When the lanthanum selenide LaSe2 [P21/c, monoclinic] (at 300 kelvin) is calculated with r2SCAN+rVV10, the κ_lat (a axis) is 2.6 W/m·K, the b-axis lattice thermal conductivity is 2.7 W/m·K and the lattice thermal conductivity along the c axis is 2.4 W/m·K. When FePO4 [Pbca] is calculated with HSE06 hybrid DFT, the electronic contribution to the dielectric constant is 2.69, the refractive index (RI) is 1.64, the double refraction is 0.048, the normal-incidence reflectivity from ε∞ is 0.059 and the electronic polarisability is 8.20 Å³ per formula unit. Experiment gives FePO4 (heterosite, Pnma) a refractive index of 1.89 (at 589 nm, middle principal value, natural mineral, may contain Mn).